DFT results

r2SCAN+rVV10 run on otherwise clean GaP(110), reaction AsH2C(CH3)3(g) + Cl* → AsHC(CH3)3* + HCl(g) (exchange with a surface group; the molecule's H atom bonds to the surface group's Cl atom, and the rest of the molecule stays on the surface) at a surface Ga atom, a neighbouring P bears H, 1.25 nm² cell (remark: its k-points omit Γ, so the gap may be too wide) finished: vacuum-aligned highest occupied eigenvalue of the initial slab = -6.01 eV, pre-reaction slab LUMO (vs. vacuum) = -4.10 eV, highest occupied level of the slab relative to the vacuum level after the reaction and removal of any gaseous product = -5.27 eV, post-reaction slab LUMO (vs. vacuum, any volatile product removed) = -3.69 eV
r2SCAN+rVV10 run on adsorbate-free Si(001)-(2x1), band of the wag of GeH2 bonded to two Ge (one mode per cell) at the reacting site after the step Ge2H6(g) → Ge2H5* + H* (at the two atoms of one dimer (bare Si and bare Ge)), 2.4 nm² surface cell (remark: the product may have lower forms) finished: ν̃_harm = 576 cm⁻¹, harmonic frequency with H replaced by D = 416 cm⁻¹
DFT-r2SCAN run on wurtzite GaN in P63mc, Fe on Ga's site next to interstitial Be, charge +1, Cs symmetry, local vibrational mode: the 5th highest of 7, in a phonon gap finished: fractional contribution of the defect's beryllium atom to the kinetic energy of the mode = 0.47, fraction of the mode's kinetic energy on one N atom 1.79 Å from the defect Be atom = 0.23, fractional contribution to the mode's kinetic energy from the larger contributor of 2 nitrogen atoms 1.64 Å from the defect's beryllium = 0.06, fraction of the mode's kinetic energy on an N atom 1.64 Å from the defect's Be (smaller fraction of 2 such atoms) = 0.05, fraction of the mode's kinetic energy on a Ga atom 2.28 Å from the defect's Be atom = 0.03, fraction of the mode's kinetic energy on a Ga atom 2.27 Å from the defect's Be atom = 0.02
DFT-r2SCAN run on amorphous Ga-Zn oxide (Ga:Zn = 2:1), O atom (bonded to 3 Ga; 3.22 Å from the defect) at an O vacancy with one H 3.5 Å away (charge -1; as H on metal; the missing O was bonded to 2 Ga and 1 Zn; the metals nearest to the vacant site are Ga at 1.3 Å, Ga at 1.8 Å, Zn at 2.1 Å, Ga at 3.2 Å and Ga at 3.5 Å) (remark: such values missed their lab check; a learned potential made the glass; metals trap two of the electrons) finished: ¹⁷O C_Q = 5.22 MHz, quadrupolar asymmetry = 0.71